compound & case & functional & remark & result \\
\hline
β-Ga$_{2}$O$_{3}$(010) surface without terminating groups & etch step CH2F2(g) → CH2F (on 1 O) + F (on 2 Ga), with the surface's O-Ga formed (CH2F2 breaking its C-F bond), 1.37 nm² cell & r²SCAN+rVV10 & not checked against measurements; the surface is metastable, as it has a lower form & E$_{ads}$ of the reactant (negative if bound) -0.88 eV; product energy minus the sum of the isolated reactant energies -2.47 eV \\
hydroxylated α-cristobalite SiO$_{2}$(101) (single silanols, 4.9 OH/nm²) & reaction O-Si(SiCl3)Cl2* + tBuOH → O-Si(SiCl3)Cl(OtBu)* + HCl (co-reactant's ligand exchange; following O-H* + Si2Cl6 → O-Si(SiCl3)Cl2* + HCl; the grafted Si is bonded to one O of the surface; SiCl3 = trichlorosilyl), 1.63 nm² cell & rev-vdW-DF2//r²SCAN+rVV10 & not checked against measurements & E$_{ads}$ before reaction (negative = bound) -0.82 eV; net energy change from isolated reactants to isolated products -0.31 eV; pre-desorption reaction energy E$_{rxn}$ (vs. separated reactants) -0.78 eV; E$_{des}$ of the gas-phase product 0.46 eV \\
F/NH-terminated β-Si$_{3}$N$_{4}$(0001) (6.0 F/nm², 6.0 NH/nm²) & etch step (*N)2SiF2 + HCl(g) → (*N)SiClF2 + *NH (HCl breaking the Si-N back bond; once the site has reacted with 1 HF; the site also has a dative bond to *NH2), 1.50 nm² cell & HSE06-D3(BJ)//r²SCAN+rVV10 with a CCSD(T) cluster correction & not checked against measurements & E$_{ads}$ of the reactant (negative if bound) -0.31 eV \\
fluorinated monoclinic HfO2(-111), with 18.3 F per nm² & ligand transfer F* + SiCl(CH3)3 → Cl* + SiF(CH3)3, which hands Cl to a top Hf atom (originally bonded to 5 F and 3 O), 1.31 nm² cell & RPBE//r²SCAN+rVV10 & not checked against measurements; the starting site has a lower form; the surface is metastable, as it has a lower form & reactant adsorption energy before reaction (negative means binding) 0.35 eV; energy of the separated products relative to the separated reactants, in the most stable surface configuration found 0.22 eV \\
Si(100)-(2×1):Br with one Br per dimer atom & etch step (*Si)2(*SiBr)SiBr + MeOH(g) → (*Si)2(*SiBr)Si(OCH3) + HBr(g) (MeOH replacing Br), 1.18 nm² cell & RPBE//r²SCAN+rVV10 & not checked against measurements & E$_{ads}$ of the reactant (negative if bound) 0.07 eV; net energy change from isolated reactants to isolated products 0.18 eV; energy change on forming the adsorbed products from the separated reactants 0.28 eV; desorption energy E$_{des}$ of the volatile product -0.11 eV \\
(111) diamond surface with H coverage & reaction SiH3(g) + H* → SiH4(g) (abstraction by a radical) at a surface C atom, 0.88 nm² cell & r²SCAN+rVV10 & not checked against measurements & reactant adsorption energy (negative if bound) -0.18 eV; E(separated products) − E(separated reactants) 0.40 eV; pre-desorption reaction energy, from separated reactants to adsorbed products 0.24 eV; desorption energy of the gas-phase product 0.16 eV \\
hydroxyl-covered α-Al$_{2}$O$_{3}$(0001) surface bearing 15.3 bridging OH groups nm⁻² & reaction O-H* + Ni(acac)2 → O-Ni(acac)* + Hacac (first ligand exchange), 1.37 nm² cell & HSE06-D3(BJ)//r²SCAN+rVV10 & not checked against measurements; a structure isn't fully relaxed & reactant adsorption energy (negative if bound) -1.85 eV \\
Si$_{0.5}$Ge$_{0.5}$(100) (2×1) reconstruction with one F on each atom of the dimers & etch step (*Si)GeF3 + F2(g) → *SiF + GeF4(g) (F2 breaking the last Ge-Si back bond; once the site has reacted with 2 F2), at a site where one Ge atom starts bonded to F at 1.70, F at 1.74, F at 1.75, Si at 2.38 Å, 1.22 nm² cell & HSE06-D3(BJ)//r²SCAN+rVV10 & not checked against measurements; one random arrangement of the alloy & reactant adsorption energy before reaction (negative means binding) -0.04 eV \\
Ge(100) (2×1) dimer surface, one OH and one H per dimer, OH on the same-side atom of successive dimers & reaction O-H* + Zr(NMe2)4 → O-Zr(NMe2)3* + HNMe2 (first ligand exchange), 1.28 nm² cell & RPBE//r²SCAN+rVV10 & not checked against measurements & reactant adsorption energy (negative if bound) 0.62 eV; E(separated products) − E(separated reactants) -0.59 eV; energy of the separated products relative to the separated reactants, at the best site found -0.73 eV; pre-desorption reaction energy, from separated reactants to adsorbed products -0.38 eV; desorption energy of the gas-phase product -0.22 eV \\
4H-polytype SiC, (0001) surface with bilayer steps, remaining dangling bonds terminated by H & reaction SiH3CH3(g) → SiH2CH3* + H* (dissociative adsorption) at two neighbouring atoms of a step's edge (bare C and bare C), 2.62 nm² cell & r²SCAN+rVV10 & not checked against measurements & reactant adsorption energy (negative if bound) -0.27 eV; reaction energy with the separated reactants as the zero of energy, to the product -3.77 eV \\
(01$\bar{1}$2) surface of α-AlF$_{3}$ at its pentacoordinate site & ligand transfer F* + Hacac → acac* + HF, which hands acac to a top Al atom (originally bonded to 5 F), 1.92 nm² cell & HSE06-D3(BJ)//r²SCAN+rVV10 & not checked against measurements & reactant adsorption energy before reaction (negative means binding) -2.22 eV; energy of reaction between the separated reactants and the separated products -1.21 eV \\
clean GaP(110) & reaction Te(C2H5)2(g) → TeC2H5* + C2H5* (dissociative adsorption; TeC2H5 goes to the Ga atom and C2H5 to the P atom) at two bonded surface atoms (bare Ga and bare P), 1.25 nm² cell & rev-vdW-DF2//r²SCAN+rVV10 & not checked against measurements & E$_{ads}$ before reaction (negative = bound) -1.40 eV; E$_{rxn}$ of the product vs. separated reactants -1.80 eV \\
hydroxylated bixbyite Y$_{2}$O$_{3}$(111) with 3.1×10¹⁴ cm⁻² bridging OH groups & reaction O-H* + Si2Cl6 → O-Si(SiCl3)Cl2* + HCl (first ligand exchange; SiCl3 = trichlorosilyl), 1.94 nm² cell & HSE06-D3(BJ)//r²SCAN+rVV10 & not checked against measurements & reactant adsorption energy (negative if bound) -3.13 eV; energy of the separated products relative to the separated reactants, at the best site found -1.65 eV \\
InN(000$\bar{1}$):H & reaction In(CH3)3(g) + H* → In(CH3)2* + CH4(g) (exchange with a surface group; the molecule's C atom bonds to the surface group's H atom, and the rest of the molecule stays on the surface) at a surface N atom, H on three top atoms in four, 1.30 nm² cell & rev-vdW-DF2//r²SCAN+rVV10 & not checked against measurements & reactant adsorption energy (negative if bound) -1.52 eV; E(separated products) − E(separated reactants) -1.07 eV; pre-desorption reaction energy, from separated reactants to adsorbed products -0.84 eV \\
unpassivated clean GaN(10$\bar{1}$0) surface & reaction PH3(g) → PH2* + H* (dissociative adsorption; PH2 goes to the Ga atom and H to the N atom) at two top atoms that face each other across a trough (bare Ga and bare N), 1.32 nm² cell & rev-vdW-DF2//r²SCAN+rVV10 & not checked against measurements & reactant adsorption energy (negative if bound) -0.92 eV; reaction energy with the separated reactants as the zero of energy, to the product -1.71 eV \\
hydroxylated wz-ZnO(10$\bar{1}$0) surface bearing 3.0 terminal and 3.0 bridging OH plus 3.0 H$_{2}$O per nm² & reaction O-H* + Hf(NMe2)4 → O-Hf(NMe2)3* + HNMe2 (first ligand exchange), 1.34 nm² cell & RPBE//r²SCAN+rVV10 & not checked against measurements & reactant adsorption energy (negative if bound) 0.96 eV; E(separated products) − E(separated reactants) -0.38 eV; energy of the separated products relative to the separated reactants, at the best site found -0.46 eV; pre-desorption reaction energy, from separated reactants to adsorbed products 0.58 eV \\
TiN(111), with a full layer of O in the places of the next N, and H on one O in three & reaction O-H* + ZnEt2 → O-ZnEt* + C2H6 (first ligand exchange), 0.93 nm² cell & RPBE//r²SCAN+rVV10 & not checked against measurements & reactant adsorption energy (negative if bound) 0.35 eV; E(separated products) − E(separated reactants) -1.11 eV; energy of the separated products relative to the separated reactants, at the best site found -1.11 eV; pre-desorption reaction energy, from separated reactants to adsorbed products -0.94 eV; desorption energy of the gas-phase product -0.17 eV \\
bare monoclinic ZrO2(001) & etch step *ZrF3 + HF(g) → *ZrF3-F + H (on 1 F) (HF splitting its H-F bond; once the site has reacted with 3 HF), 1.07 nm² cell & HSE06-D3(BJ)//r²SCAN+rVV10 & not checked against measurements; the surface is metastable, as it has a lower form & E$_{ads}$ of the reactant (negative if bound) -0.63 eV; energy of the same dissociation relative to the separated reactants, product in its lowest-energy structure found even if bonded otherwise than in the equation 0.05 eV \\
OH-terminated anatase TiO$_{2}$(001) with 4.7 terminal OH groups per nm² & reaction O-H* + TiCp2Me2 → O-Ti(C5H5)2Me* + CH4 (first ligand exchange), 1.28 nm² cell & r²SCAN+rVV10 & not checked against measurements & reactant adsorption energy (negative if bound) -0.77 eV; E(separated products) − E(separated reactants) -2.39 eV; pre-desorption reaction energy, from separated reactants to adsorbed products -2.59 eV; desorption energy of the gas-phase product 0.20 eV \\
clean MgO(100) & ligand transfer O* + Hacnac → O-H* + acnac* (acnac = 4-iminopent-2-en-2-olate), which hands acnac to a top Mg atom (originally bonded to 5 O), 1.41 nm² cell & r²SCAN+rVV10 & not checked against measurements & reactant adsorption energy before reaction (negative means binding) -1.15 eV; reaction energy for the most stable surface form found, from separated reactants to product -1.00 eV \\